Calculated properties

With r2SCAN, we obtain for interstitial nitrogen atom at a pure-edge Lomer dislocation in Si (Fd-3m, cubic) (Burgers vector 1/2⟨110⟩, line along ⟨110⟩, glide plane (001), core structure: 5/7 ring, one defect per 15.4 Å of line) (remark: the crystal between the cell's cores is strongly sheared) a nearest-neighbour distance of N in the bulk, charge state 0 of 1.72 Å, a net charge on the nitrogen atom from Löwdin population analysis, for the bulk defect with total charge 0 of -0.94 e, a Hirshfeld magnetic moment of N in the bulk in charge state 0 of 0.04 μ_B and a relaxation volume in the bulk, charge state 0 of 4.6 Å³.